Computed values

Sc2WRu3 [Cmmm], (1 3 1) slab; r²SCAN; work function: 4.29 eV
Cs3Au2 [Pnma], (0 0 1) slab; r²SCAN; work function: 1.80 eV
HfNb3C4 [Cmmm], (0 2 1) slab; r²SCAN; work function: 3.47 eV
Sc2CoZn [P4/mmm], (102) surface; r²SCAN; work function: 3.73 eV
LiGa [Fd-3m], (210) surface; r²SCAN; work function: 3.68 eV
Cu4Al3 [R-3], (3-2-12) slab; r²SCAN; work function: 4.69 eV
Chevrel-phase YbMo6S8, (10-10) slab; r²SCAN; work function: 5.15 eV
Ta4NbC4 [I4/m], (3 1 0) slab; r²SCAN; work function: 3.66 eV